DFT results

## Ti3Rh4Au in P4/mmm
r2SCAN results
bare plasma frequency ωpl: 2.86 eV
rms band velocity at the Fermi level: 2.98 ×10⁵ m/s
ρ·λ: 20.3 ×10⁻¹⁶ Ω m²
minimum unscreened plasma frequency: 2.09 eV
Drude plasma energy (maximum over directions): 3.99 eV
resistivity scaling figure of merit ρλ for the best axis: 10.6 ×10⁻¹⁶ Ω m²

## PmYU2P4 in P2/m, monoclinic
r2SCAN results
net magnetic moment excluding 4f moments: 0.00 μB per formula unit

## Sb2Po2Se in R-3m, rhombohedral
r2SCAN+rVV10 results
Vzz at the Sb nucleus: -0.28 ×10²¹ V/m²
EFG asymmetry (Sb): 0.00
magnitude of e²qQ/h at the Sb site: 3.67 MHz
highest Sb NQR frequency: 1.10 MHz
Vzz at the Po nucleus: 6.98 ×10²¹ V/m²
EFG asymmetry (Po): 0.00

## Rh2ZnSi in P4/mmm, tetragonal
r2SCAN results
K0: 209 GPa